- surface reaction IrO(chd)(ads) → IrO(ads) + chd(ads) on Ir(100), chd: 1,3-cyclohexadiene: r2SCAN+rVV10//rev-vdW-DF2 (remark: this method puts whole depositions too far uphill) ΔE_rxn (species adsorbed separately) -1.21 eV
- the reaction BHF* → BH* + F* on Pt(111): RPBE//rev-vdW-DF2 (remark: not checked against measurements) ΔE_rxn (species adsorbed separately) 1.06 eV
- surface reaction CHCHCHC* → CHCHC* + CH* on θ-phase CuAl₂(101) (Al/Cu termination): RPBE//rev-vdW-DF2 (remark: not checked against measurements) ΔE_rxn (species adsorbed separately) 0.39 eV
- reaction Al(CH3)2(Cp)* → Al(CH3)(Cp)* + CH3* on Al-terminated D023-ZrAl3(110): rev-vdW-DF2 (remark: this method puts whole depositions too far uphill) ΔE_rxn (species adsorbed separately) -0.05 eV